Within PBEsol, MgZnO2 in P4/mmm (+3% uniaxial strain along [110]) is found to have a strain energy Es of 4.577 meV per atom and a tension-positive uniaxial stress of 5.045 GPa.
O3SbY in R3m was studied in PET-OMat-S (machine-learned potential) (remark: without LO-TO splitting), where its highest-frequency Γ mode without LO–TO splitting equals 643 1/cm.
C4Ge2HfTi in P3m1 was studied in r2SCAN (remark: doubtful), where its orientationally averaged effective hole mass (harmonic average) equals 1.383 m_0.
ZrPtGa in P63/mmc (+1.5% uniaxial strain along [11-20]) was studied in PBEsol (remark: without LO-TO splitting), where its highest-frequency Γ mode without LO–TO splitting equals 263 1/cm.